Q: What does LAK on r2SCAN geometries give for an O atom (bonded to 1 In and 2 Ga at 1.83 to 2.12 Å) in amorphous InGaZnO4 with a low mass density of 4.75 g cm⁻³ (defect-free, quenched sample 2) (remark: such values missed their lab check; a learned potential made the glass)?
A: The nuclear quadrupole coupling constant C_Q of ¹⁷O is 4.68 MHz.

Task: estimate the r2SCAN+rVV10//rev-vdW-DF2 result for the sublimation 1/2 Ga2(tBu)4(CH5N2)2(s) → GaC9H23N2(g) (CH5N2 has SMILES CN[NH-]) (molecular crystal, space group P21/c, 4 formula units per primitive cell) (remark: the same calculation in rev-vdW-DF2 missed its lab check on differences between like compounds).
Answer: static sublimation energy without vibrational contributions 163.9 kJ mol⁻¹ and heat of sublimation at 298 K (approximated as static energy − 2RT) 159.0 kJ mol⁻¹

Q: What does RPBE//rev-vdW-DF2 give for the reaction Al(CH3)ClF* → Al(CH3)Cl* + F* on Al-terminated γ-TiAl(110)?
A: The transition-state energy relative to the adsorbed reactant is 0.54 eV and the transition-state energy referenced to the vapor-phase reactant is -0.58 eV.

Q: What does r2SCAN+rVV10 give for the reaction O-H* + SnI4 → O-SnI3* + HI (first ligand exchange) on OH-terminated β-Ga2O3(010) with 5.8 terminal OH/nm² plus 5.8 bridging OH/nm² (1.37 nm² cell) (remark: this method missed its lab check on barriers; a higher saddle may lie on the way)?
A: The activation energy from an intermediate is 0.95 eV, the transition-state energy relative to the separated reactants is -0.58 eV, the reverse barrier relative to an intermediate state is 0.91 eV and the overall activation energy, largest rise from any state to a later one, with desorption included is 1.37 eV.

Q: What does transition-state theory on r2SCAN+rVV10 give for H2 adsorbed on a full inhibitor layer of diethyl sulfide (bound by Et2S → C2H5S* + C2H5*; 2.6 per nm²) on Mo (110), bare (1.54 nm² cell, gas at 10 Pa) (remark: this method missed its lab check on layers' densities and losses; the reference surface relaxed to a lower form)?
A: The log10 of the equilibrium fractional coverage by the intact molecule at 250 °C, ignoring reactions is -7.0.

Task: estimate the LAK result for the Y-Pt compound Y2Pt (Pnma) (r2SCAN structure, axes b < a < c).
Answer: resistivity–mean free path product for transport along a, constant-λ approximation 38.3 ×10⁻¹⁶ Ω m², (ρ₀λ)_b, constant mean free path 15.1 ×10⁻¹⁶ Ω m², c-axis ρ₀λ figure of merit in the constant-mean-free-path approximation 23.1 ×10⁻¹⁶ Ω m² and resistivity × mean free path (constant MFP, based on direction-averaged conductivity) 22.1 ×10⁻¹⁶ Ω m²

Q: What does GGA-PBEsol give for H on O's site in a stack of monoclinic ZrO2(010) between TiN(001) electrodes (1.8 Å from the electrode's outer plane at interface 1, at a site bonded to 1 Ti + 2 Zr, 9.2×10¹³ per cm²) (remark: one site in one model)?
A: The defect-induced gain in Bader electrons of the electrode is 0.26 and the Bader charge on H is -0.61 e.

Task: estimate the rev-vdW-DF2//r2SCAN+rVV10 result for the etch step (*O)3Si(CH3) + HF(g) + NH3(g) → (*O)2SiF(CH3) + *OH + NH3(g) (HF breaking the Si-O back bond, with NH3 as the proton's relay) on amorphous SiO2 with 4.1 Si-CH3 per nm² (at the Si that starts bonded to O at 1.62, O at 1.64, O at 1.67 and C at 1.85 Å, whose 1.62 Å bond breaks, 1.45 nm² cell) (remark: r2SCAN+rVV10 missed its lab check on barriers; may include the release of crowding strain; one patch of a glass that a learned potential made; one site of one small amorphous model).
Answer: activation barrier relative to the adsorbed reactants 0.63 eV, transition-state energy relative to the separated reactants -0.46 eV and E_a,rev (from adsorbed products) 0.21 eV

Task: estimate the rev-vdW-DF2//r2SCAN+rVV10 result for a neutral Sb atom on Ge's site in H-covered Ge(111) (1.25 nm² cell) (remark: r2SCAN+rVV10 missed its lab check).
Answer: segregation energy from the eighth atomic layer to the top atomic layer (negative if favourable) 0.37 eV, segregation energy from the eighth atomic layer to the second atomic layer (negative if favourable) 0.15 eV, segregation energy from the eighth atomic layer to the third atomic layer (negative if favourable) 0.02 eV, segregation energy from the eighth atomic layer to the fourth atomic layer (negative if favourable) 0.03 eV and segregation energy from the eighth atomic layer to the top atomic layer, with that site's H gone to the gas as ½ H2 (negative if favourable) -1.08 eV

Task: estimate the PBE0-D3(BJ)//ωB97X-D3(BJ) result for the gas-phase reaction MoOF4 + Si(NH2)4 → Mo(NHSi(NH2)3)(OH)F4 (second reactant: a molecular model of an amino group; surface modeled: silicon nitride) (remark: not checked against measurements; another of the model's groups binds in the highest saddle, which may lie too low; part of the path wasn't followed, so the barrier may be higher).
Answer: H(TS) − H(separated reactants) at 298 K on the singlet (S = 0) surface 76.9 kJ mol⁻¹

Task: estimate the r²SCAN result for a Ga atom (bonded to 4 O at 1.80 to 2.00 Å) in a-GaZnO (Ga:Zn = 2:1) (defect-free, quenched sample 2) (remark: such values missed their lab check; a learned potential made the glass).
Answer: ⁷¹Ga C_Q 23.3 MHz and EFG asymmetry parameter η 0.49

Task: estimate the ωB97M-V//ωB97X-D3(BJ) result for the gas-phase dissociation ZrCl3(NEtMe) → ZrCl3 + NEtMe (remark: not checked against measurements).
Answer: BDE(0 K) 3.83 eV

Task: estimate the r²SCAN result for C-adsorbed Si-terminated CoSi2(100) surface of the fluorite phase, 1 C atom per cell (113 Å² surface cell) (remark: not checked against measurements; the bare face reconstructs in this cell; includes a change of the whole surface's reconstruction).
Answer: share of surface-reflected electrons that conserve k∥ 0.56 and fraction of electron reflection that is interband 0.29

Q: What does rev-vdW-DF2 give for BF3 adsorbed on bare TiN(111), ending in Ti (coverage 1.08 per nm², intact) (remark: the same calculation in r2SCAN+rVV10 missed its lab check)?
A: The adsorption energy, negative when adsorption is favourable is -1.61 eV.

Q: What does HSE give for interstitial As (As_i) diffusion in monoclinic HfO2 (P21/c) (path: the lowest for long-range travel within one plane, charge -1) (remark: not checked against measurements)?
A: The diffusion energy barrier is 1.73 eV, the ΔV_m (> 0 if the migration barrier rises under compression) is 16.4 Å3, the slope of migration energy vs. tensile biaxial strain in the (001) plane is -40 meV/% and the strain derivative of the migration barrier for uniaxial stress along [100] (tensile strain positive) is -115 meV/%.

Q: What does r2SCAN+rVV10 give for an N atom (bonded to H and 2 C, and to Ru of the surface) of intact adsorbed HNMe2 on bare (0001)-oriented ruthenium surface (coverage 0.99 per nm²)?
A: The N-H bond distance is 1.02 Å, the N-C bond distance is 1.47 Å, the N–Ru bond length to the surface is 2.23 Å and the height relative to the topmost heavy atom of the surface before adsorption is 2.3 Å.